Calculated properties

[DFT-HSE06] Zn3Y (space group Pm-3m): lowest optical phonon at the zone centre (negative if imaginary) = 64.98 cm⁻¹
[AFQMC] ZnBeTe2 (space group No. 160): cohesive energy = 2.954 eV/atom
[HSEsol] TaSi2C3 (space group No. 156), uniaxial strain ∥ [0001]: -1%: lowest optical phonon at the zone centre (negative if imaginary) = 49.83 cm⁻¹
[DFT-r2SCAN] TiMg6O8 (space group No. 225): hole mass (harmonic mean over directions) = 2.018 m_e
[RS-DDH] pyrite-type ZnO2, +3% (001) biaxial strain, out-of-plane dimension fixed: theoretical smallest direct gap = 5.232 eV
[DFT-HSE06] TiCu4S4 (space group No. 121): volume = 17.7 Å³ per atom
[MS1] SrRb2Se2O8 (space group No. 166): electron effective mass = 0.54 electron masses
[PET-OMAD-S (machine-learned potential)] Cu2SiTe3 (space group No. 36): shear modulus (Hill average) = 24.25 GPa, Young's modulus (Hill average) = 63.98 GPa, Poisson's ratio (Hill average) = 0.319, longitudinal speed of sound in a polycrystal = 3.960 km/s, transverse speed of sound in a polycrystal = 2.041 km/s, elastic Debye temperature = 230.9 K
[DFT-r2SCAN] B1 HfN, sheared by +3.6% between the [001] and [110] axes: mean distance to the nearest neighbour = 2.263 Å, shortest distance from Hf to its first shell of neighbours = 2.263 Å, longest distance from Hf to its first shell of neighbours = 2.263 Å
[DFT-r2SCAN] ordered In0.25Al0.75As (space group No. 156) (remark: without LO-TO splitting): highest zone-center phonon = 378 cm⁻¹
[DFT-PBEsol] MgZnS2 (space group Pna21) (remark: without LO-TO splitting): highest zone-center phonon = 358 cm⁻¹
[PBEsol on HSE06 bands + SOC] HfMgN2 (space group No. 166): electron mobility at 300 K (mean over directions) = 282.5 cm²/(V s), electron mobility at 300 K (in the basal plane) = 288.8 cm²/(V s), electron mobility at 300 K (along c) = 269.9 cm²/(V s), hole mobility at 300 K (mean over directions) = 100.3 cm²/(V s), hole mobility at 300 K (in the basal plane) = 124.3 cm²/(V s), hole mobility at 300 K (along c) = 52.16 cm²/(V s)
[DFT (LDA)] BiSnO2Cl (space group No. 107), fixed SnBiO2Br cell: theoretical smallest direct gap = 1.729 eV
[DFT-PBEsol] L12 Mn3Ge (space group No. 221), uniaxial strain ∥ [001]: -1.2%: lowest optical phonon at the zone centre (negative if imaginary) = 185.2 cm⁻¹
[DFT-PBEsol] WMo5Nb2Ta4 (space group No. 139): bulk modulus = 245 GPa
[DFT-PBEsol] AuTi4SiC2 (space group No. 187): bulk modulus = 177 GPa
[SevenNet-l3i5 (machine-learned potential)] Ta2Mg2O7 (space group No. 227) (remark: without LO-TO splitting): highest zone-center phonon = 917 cm⁻¹
[DFT-r2SCAN] Ta3V3CN2 (space group P3m1): density of states within about 0.2 eV of the Fermi level = 0.508 states/eV per atom
[DFT (LDA)] GaAl3InCuSe8 (space group No. 160) (remark: doubtful: the gap is so narrow that the bands may be crossed or inverted): theoretical smallest direct gap = 0.146 eV
[DFT-r2SCAN] SnSrSeTe (space group No. 25): formation energy = -1.22 eV per atom
[DFT (LDA)] Sc2Ga3AlN6 (space group Cmmm) (remark: doubtful: it includes the strain energy of another functional's geometry): formation energy = -1.12 eV per atom
[DFT-PBEsol] AlRuZr (space group No. 189): density of states within about 0.2 eV of the Fermi level = 0.751 states/eV per atom, shear modulus (Hill average) = 56.87 GPa, Young's modulus (Hill average) = 152.9 GPa, elastic constant C11 = 239.6 GPa, elastic constant C12 = 146.1 GPa, elastic constant C13 = 126.8 GPa
[MACE-MPA-0 (machine-learned potential)] PbTi2O2 (space group No. 139): volume = 14.4 Å³ per atom
[DFT-PBEsol] MgCd2S2Te (space group P3m1), at 1.5 GPa (remark: without LO-TO splitting): highest zone-center phonon = 305 cm⁻¹